First-principles data

- Ge in Al35Ga10In3N48: VASP (PBEsol, Makov-Payne) (+/−) CTL depth -0.343 eV, effective Hubbard U of the defect 0.775 eV, optical ionization energy E_opt 1.41 eV